Calculated properties

Within r2SCAN with spin–orbit coupling, H3NaO6Se2 (Pc, monoclinic) is found to have a spin splitting ΔEVB of 0.00 meV and a conduction-band spin splitting Δc of 7 meV.
MgAl2O4 (Imma) was studied in r2SCAN with spin–orbit coupling, where its spin splitting ΔEVB equals 0.00 meV, its k-linear spin-splitting coefficient of the valence band equals 0.00 eV Å, its conduction-band spin splitting Δc equals 0.00 meV and its conduction-band spin-splitting constant α equals 0.00 eV Å.
Cs2Zr7CI18 (R-3) was studied in r2SCAN with spin–orbit coupling, where its spin splitting ΔEVB equals 0.00 meV, its k-linear spin-splitting coefficient of the valence band equals 0.00 eV Å, its conduction-band spin splitting Δc equals 0.00 meV and its conduction-band spin-splitting constant α equals 0.00 eV Å.
B5Ba2HO10 (P21/c, monoclinic) was studied in r2SCAN with spin–orbit coupling, where its spin splitting ΔEVB equals 0.00 meV, its k-linear spin-splitting coefficient of the valence band equals 0.00 eV Å, its conduction-band spin splitting Δc equals 0.00 meV and its conduction-band spin-splitting constant α equals 0.00 eV Å.
Within r2SCAN with spin–orbit coupling, Ba2MoO5 (I4mm, tetragonal) is found to have a spin splitting ΔEVB of 1 meV and a conduction-band spin splitting Δc of 0.00 meV.
Within r2SCAN with spin–orbit coupling, Au4FrP2Rb (I-4m2, tetragonal) is found to have a spin splitting ΔEVB of 0.00 meV, a k-linear spin-splitting coefficient of the valence band of 0.07 eV Å, a conduction-band spin splitting Δc of 1 meV and a conduction-band spin-splitting constant α of 0.10 eV Å.
Within r2SCAN with spin–orbit coupling, CsF6TiTl (P312, trigonal) is found to have a spin splitting ΔEVB of 9 meV and a conduction-band spin splitting Δc of 9 meV.
C10H22N2O (C2/c, monoclinic) was studied in r2SCAN with spin–orbit coupling, where its spin splitting ΔEVB equals 0.00 meV, its k-linear spin-splitting coefficient of the valence band equals 0.00 eV Å, its conduction-band spin splitting Δc equals 0.00 meV and its conduction-band spin-splitting constant α equals 0.00 eV Å.
BaK2O8S2 (R-3m, rhombohedral) was studied in r2SCAN with spin–orbit coupling, where its spin splitting ΔEVB equals 0.00 meV, its k-linear spin-splitting coefficient of the valence band equals 0.00 eV Å, its conduction-band spin splitting Δc equals 0.00 meV and its conduction-band spin-splitting constant α equals 0.00 eV Å.
Within r2SCAN with spin–orbit coupling, Ag2SnSe2S (Cmc21) is found to have a spin splitting ΔEVB of 10 meV, a k-linear spin-splitting coefficient of the valence band of 0.06 eV Å, a conduction-band spin splitting Δc of 5 meV and a conduction-band spin-splitting constant α of 0.44 eV Å.
Within r2SCAN with spin–orbit coupling, AgCaCl5Zn (C2/c, monoclinic) is found to have a spin splitting ΔEVB of 0.00 meV, a k-linear spin-splitting coefficient of the valence band of 0.00 eV Å, a conduction-band spin splitting Δc of 0.00 meV and a conduction-band spin-splitting constant α of 0.00 eV Å.
AlAuBr3Cl (P1, triclinic) was studied in r2SCAN with spin–orbit coupling, where its spin splitting ΔEVB equals 13 meV, its conduction-band spin splitting Δc equals 0.00 meV and its conduction-band spin-splitting constant α equals 0.05 eV Å.
Within r2SCAN with spin–orbit coupling, C6H6O3 (P-1, triclinic) is found to have a spin splitting ΔEVB of 0.00 meV, a k-linear spin-splitting coefficient of the valence band of 0.00 eV Å, a conduction-band spin splitting Δc of 0.00 meV and a conduction-band spin-splitting constant α of 0.00 eV Å.
C11H6O4 (P-1) was studied in r2SCAN with spin–orbit coupling, where its spin splitting ΔEVB equals 0.00 meV, its k-linear spin-splitting coefficient of the valence band equals 0.00 eV Å, its conduction-band spin splitting Δc equals 0.00 meV and its conduction-band spin-splitting constant α equals 0.00 eV Å.
H2Rb3Sb (P-1, triclinic) was studied in r2SCAN with spin–orbit coupling, where its spin splitting ΔEVB equals 0.00 meV, its k-linear spin-splitting coefficient of the valence band equals 0.00 eV Å, its conduction-band spin splitting Δc equals 0.00 meV and its conduction-band spin-splitting constant α equals 0.00 eV Å.
Within r2SCAN with spin–orbit coupling, Rb3AcNb2O8 (P-3m1) is found to have a spin splitting ΔEVB of 0.00 meV, a k-linear spin-splitting coefficient of the valence band of 0.00 eV Å, a conduction-band spin splitting Δc of 0.00 meV and a conduction-band spin-splitting constant α of 0.00 eV Å.